[rev-vdW-DF2] LuScH2Br4 (#187): volume per atom = 20.1 Å³/atom
[LDA] Cd2ZnS2Te (#156): B0 = 69 GPa
[TPSSh] carbon dioxide (#62), at 3 GPa: computed band gap = 8.16 eV
[PBEsol] fcc nickel: density of states within about 0.2 eV of the Fermi energy = 1.666 states/eV per atom, average Fermi velocity = 2.832 10⁵ m/s, spin polarization P close to the Fermi level = -80.31 %, shear modulus (VRH average) = 107.5 GPa, VRH-averaged elastic modulus E = 278.5 GPa, C11 = 315.3 GPa; vs measured: shear modulus = 76 GPa (fcc), Young's modulus = 207 GPa (fcc, average), C11 = 250 GPa (298 K)
[HSE06+D3] C2H6Cd (#14): CBM effective mass = 0.86 m_e
[r2SCAN] anti-Ruddlesden–Popper Ca4As2O (I4/mmm): reciprocal of the direction-averaged inverse hole effective mass = 0.503 m_e
[r2SCAN] Ti3GaC (#221), -1.5% biaxial strain in the (001) plane: volume per atom = 13.9 Å³/atom
[PET-MAD-S 1.6 (machine-learned potential)] MgZn4S3Se2 (I-4m2), on the lattice of CdZn4S3Se2: B0 = 60 GPa